Calculated properties

crystal; space group; method; result
Mn6RuPtN2; P4/mmm; MACE-MPA-0 (machine-learned potential); elastic stiffness coefficient c44 114.5 GPa
Ag2HgSiTe4; I-42m, tetragonal; PBEsol; "elastic stiffness coefficient c44 21.50 GPa; νH 0.362; longitudinal wave velocity of the polycrystalline aggregate 3.242 km s⁻¹; transverse sound velocity vt of the polycrystalline aggregate 1.506 km s⁻¹; θD^el 161.4 K"